Hf2Co3Ni4 (space group C2/m), neutral vacant Co site, under cobalt-rich conditions; r2SCAN meta-GGA; formation enthalpy 1.73 eV
Lu12Y11MoO26(O2)11 (space group Cm); r2SCAN meta-GGA; E_form -3.14 eV/atom
HfSi2O6 (space group C2/c); G0W0 from r²SCAN, before the exciton; theoretical G0W0 band gap without excitonic effects 8.98 eV
Hf3Tc2Pd (space group P4/mmm); DFT (PBEsol); K0 188 GPa
MnF2 (space group Pbcn); r²SCAN+U; maximum local magnetic moment 4.23 μB; μ0M 0.00 T; E(lowest non-FM order) − E(FM) -18 meV per magnetic atom; vs expt.: MnF2 (rutile, P42/mnm): ordered moment = 5 μB (for Mn)
CaSc2O(01-15) surface (space group R-3m); r2SCAN meta-GGA; γ_surf 0.69 J m-2
BaLa3MgAlO8 (space group Amm2); r2SCAN meta-GGA; theoretical band gap 3.03 eV
titanium oxide sulfate (TiO(SO4)) (space group Pnma); HSE06 hybrid DFT; magnetic moment per atom 0.00 μ_B/atom